## O<sub>6</sub>WY<sub>2</sub> [#136]
r²SCAN results
elastic constant C<sub>11</sub>: 219 GPa
elastic constant C<sub>12</sub>: 157 GPa
elastic constant C<sub>13</sub>: 119 GPa
elastic constant C<sub>33</sub>: 377 GPa
elastic constant C<sub>44</sub>: 60.5 GPa
elastic constant C<sub>66</sub>: 156 GPa

## Au<sub>3</sub>Sn<sub>4</sub> [#12]
r²SCAN results
DOS at E<sub>F</sub> with SOC: 0.34 per eV per atom

## FeSn(BO3)2 [P-1]
r²SCAN+U results
slope of ln(magnetic moment) vs. ln(volume): 0.02
K: 156 GPa

## GaIrMgRh [#216]
r²SCAN results
bare conduction-electron plasma energy E<sub>p</sub>: 6.53 eV
lowest volume plasmon energy E<sub>p</sub>: 19.59 eV
localised surface plasmon Q factor (−ε<sub>1</sub>/ε<sub>2</sub>) for 633 nm light: 0.08
solar absorptivity of the opaque material: 40 %
daylight transmittance of a 10 nm film: 29 %
average imaginary part of the interband relative permittivity (800–2500 nm): 13